Simulation summary

[LDA on r²SCAN+rVV10 geometries] isolated GaN(0001) slab of 10 cation planes built from the P6_3mc wurtzite phase, 2×2 cell, with 3 × (OH⁻ added on the positive face and H⁺ added on the negative face) per 35 Å² cell (remark: not checked against measurements): surface energy per unit area (mean of both faces, relative to the crystal and free H2O at 0 K) = 0.2 J m-2, relative energy (bulk P63mc wurtzite plus free H₂O at 0 K set to zero) = 17.8 meV per cation
[PBEsol] Co (Fm-3m), (331) surface, unreconstructed, vicinal to (111) (remark: not checked against measurements): surface energy per unit area = 2.9 J m-2; vs lab value: Co (Fm-3m): mean surface energy 2.282 J/m² (high temperature, near melting point)